[rVV10] AsP [No. 166], S_P defect, sublattice concentration 1/26: substitution energy = 0.44 eV
[r2SCAN+SOC] Cd3SnS4 [No. 123], Sb_S defect (next to 5 Cd and 1 Sn), sublattice concentration 1/16 (remark: doubtful: it includes the strain energy of another functional's geometry): substitution energy = 1.89 eV
[MACE-MPA-0 (machine-learned potential)] ZrTaV2Ge2 [No. 99], Ti_Zr defect, sublattice concentration 1/4: substitution energy = 0.24 eV
[rVV10] Sb3Se4 [No. 166], P_Se defect (3-fold site), sublattice concentration 1/16 (remark: doubtful): substitution energy = 0.26 eV
[GGA-PBEsol] SnGe2Si5 [No. 6], P_Ge defect (next to 3 Si and 1 Sn), sublattice concentration 1/8: substitution energy = 0.19 eV
[r²SCAN] rhombohedral BaTiO3 [R3m], Mg substituting for Ti, 1 in 7: substitution energy = 5.92 eV
[HSE06+D3(BJ)] NbWS4 [No. 8], Ta_Nb defect (site 1 of 2), sublattice concentration 1/6: substitution energy = -0.05 eV
[MS-B86bl] SrAu4Sn [No. 216], La_Sr defect, sublattice concentration 1/4 (remark: doubtful): substitution energy = -0.79 eV
[GGA-PBEsol] TiVRhGa [No. 216], Ag_Rh defect, sublattice concentration 1/8: substitution energy = 2.69 eV
[r²SCAN] Fe3Ni4Al [No. 12], Ge_Al defect, sublattice concentration 1/4: substitution energy = 0.78 eV
[HSE] Mg4Zn4S5Te3 [No. 156], Br_S defect (site 3 of 5), sublattice concentration 1/15 (remark: doubtful: it includes the strain energy of another functional's geometry): substitution energy = 1.50 eV
[HSE] alpha-PbO2 [No. 60], Cl_O defect, sublattice concentration 1/16: substitution energy = 1.23 eV
[optB88-vdW] ThPt4Ge12 [No. 204], Zn_Pt defect, sublattice concentration 1/8 (remark: doubtful: it includes the strain energy of another functional's geometry): substitution energy = 1.74 eV
[rev-vdW-DF2] Sc8Si3Te4Se [R-3m], Bi substituting for Sc (next to 3 Si and 3 Te), 1 in 16 (remark: doubtful: it includes the strain energy of another functional's geometry): substitution energy = 2.90 eV
[SevenNet-l3i5 (machine-learned potential)] half-Heusler ZrNiBi, Pt_Ni defect, sublattice concentration 1/8: substitution energy = -1.13 eV
[BEEF-vdW] Sr2CoAuN [No. 123], Ag_Au defect, sublattice concentration 1/6 (remark: doubtful: it includes the strain energy of another functional's geometry): substitution energy = 0.98 eV